Q: What does the study of adsorption in HSE06 (starting from r2SCAN's structures) give for the (102) surface of HfZrO4 (P21)?
A: The adsorption energy of F by HSE06 is 0.85 eV.

Q: What does the study of adsorption in HSE06 (starting from r2SCAN's structures) give for the (0001) facet of rhombohedral GaAlO3 (R-3)?
A: The adsorption energy of F by HSE06 is 1.38 eV.